GFN1-xTB (tight binding) gives InGaN2 (space group P3m1, No. 156) (remark: without LO-TO splitting) a highest Γ-point phonon frequency of 466 cm-1. AM05 predicts that TaVAu6 (space group Cmmm, No. 65) has a density of states N(E) averaged over approximately E_F ± 0.2 eV of 0.763 states/eV per atom, a degree of spin polarisation around E_F of 49.22 % and a largest atomic spin magnetic moment of 2.145 μ_B. r2SCAN+D3(BJ) predicts that MoCl6 (space group P-31m, No. 162) has a calculated lowest direct band-gap energy E_dir of 1.196 eV. r2SCAN+rVV10 gives CdGePBi (space group I212121) a volume of 27 A^3/atom. r2SCAN gives NbZn2Al (space group P4/mmm) a phonon-limited in-plane resistivity ρ_ab at 300 K of 7.293 uOhm cm, a phonon-limited resistivity along the c axis at 300 K of 7.600 uOhm cm, a total EPC strength λ of 0.136 and an electron mean free path λ (300 K) of 25.27 nm. PBEsol gives Ti2CuAl3 (space group P2/m, No. 10) a density of states N(E) averaged over approximately E_F ± 0.4 eV of 0.529 states/eV per atom and a highest phonon frequency at q = 0 for the cell used in the calculation of 392.8 cm-1. r2SCAN predicts that TaIr (space group Cmcm) has a formation enthalpy of -0.6 eV/atom. HSE12s predicts that YNiAl2 (space group P4/mmm) has a calculated bandgap of 0.0 eV. LDA predicts that Y6SnGeC2 (space group Fm-3m, No. 225) has a volume of 21 A^3/atom. LMBJ gives Li3VTe4 (space group P-43m, No. 215) a harmonic average of the effective mass of holes over crystal directions of 1.368 m_0. PBEsol predicts that Ca2CdO3 (space group Immm, No. 71) has a v_t (polycrystal) of 3.635 km/s and an elastic-constant Debye temperature T_D of 508.3 K. r2SCAN gives InGa2BSb4 (space group Pm, No. 6) (+1% (001) biaxial strain) a strain energy per atom of 2.007 meV per atom and an average in-plane stress (tensile positive) of 1.140 GPa. r2SCAN gives Ir2RhAl3 (space group Cmmm, No. 65) (+2% (001) biaxial strain) a lowest Γ-point phonon frequency excluding acoustic modes (imaginary reported as negative) of 107.2 cm-1. WC predicts that cesium trifluoride (space group R-3m, No. 166) has a calculated lowest direct band-gap energy E_dir of 2.286 eV. HSE06+BSE predicts that LaYO3 (space group P3m1) (-0.75% biaxial strain in the (0001) plane) (remark: doubtful) has an exciton binding energy (lowest direct state) of 0.655 eV, a lowest bright exciton energy of 5.303 eV and a 589 nm refractive index with excitonic contributions included of 2.195. GFN1-xTB (tight binding) gives Rh7Al (space group Fm-3m, No. 225) a volume of 14 A^3/atom. r2SCAN predicts that Ga2Al2As3Sb (space group Cmm2, No. 35) has a volume of 24 A^3/atom. r2SCAN gives Cd3HgSTe3 (space group P3m1, No. 156) (-0.5% axial strain in the [11-20] direction) (remark: without LO-TO splitting) a highest Γ-point phonon frequency of 264 cm-1. r2SCAN predicts that CsKPbF6 (space group P3m1, No. 156) (-3% (0001) biaxial strain) has a calculated bandgap of 4.4 eV. MACE-MPA-0 (machine-learned potential) predicts that NiGaAs (space group F-43m, No. 216) has an isotropic aggregate V_P of 4.490 km/s, a v_t (polycrystal) of 2.048 km/s and an elastic-constant Debye temperature T_D of 272.5 K. PBEsol gives Ag2Sb (space group C2/c, No. 15) a formation enthalpy of 0.1 eV/atom. PBEsol gives NaAgHgGeSSe3 (space group P1, No. 1) (-1% (010) biaxial strain) (remark: without LO-TO splitting) a highest Γ-point phonon frequency of 360 cm-1. r2SCAN predicts that Hf3TaCN3 (space group Pmmm) has a formation enthalpy of -1.5 eV/atom. vdW-DF-cx predicts that AgCuGa4 (space group P4/mmm) has a volume of 17 A^3/atom. PET-MAD-S 1.6 (machine-learned potential) gives VTa2NbC4 (space group Cmmm) (remark: without LO-TO splitting) a highest Γ-point phonon frequency of 687 cm-1. PET-MAD-S 1.6 (machine-learned potential) gives NaLiMgS2 (space group P3m1, No. 156) a stiffness matrix element C44 of 20.82 GPa, a Voigt-Reuss-Hill Poisson ratio ν_VRH of 0.238, an isotropic aggregate V_P of 5.855 km/s, a v_t (polycrystal) of 3.433 km/s and an elastic-constant Debye temperature T_D of 421.2 K. HSE06 gives Rb3KPo2 (space group P-4m2, No. 115) (remark: doubtful: it includes the strain energy of another functional's geometry) a ΔE_mix vs. Fm-3m K2Po and Fm-3m Rb2Po of 3.809 meV per atom. HISS predicts that Zr2NbN3 (space group Immm) has a calculated bandgap of 0.0 eV. r2SCAN predicts that TiNbW2N4 (space group Amm2, No. 38) has a ρ(300 K) of 27 uOhm cm. HSE06 predicts that LaMo2Si2N (space group I4/mmm, No. 139) has a density of states N(E) averaged over approximately E_F ± 0.2 eV of 0.167 states/eV per atom. PBEsol predicts that LaPd2Ga (space group R-3m, No. 166) (with the lattice vectors of LaNi2Ga) has a density of states N(E) averaged over approximately E_F ± 0.2 eV of 0.559 states/eV per atom and a mean Fermi velocity ⟨v_F⟩ of 5.049 10⁵ m/s. PBEsol predicts that ZnTeO4 (space group P2/c, No. 13) (under biaxial strain of +3.6% in the (010) plane, other dimensions fixed) (remark: without LO-TO splitting) has a highest Γ-point phonon frequency of 686 cm-1.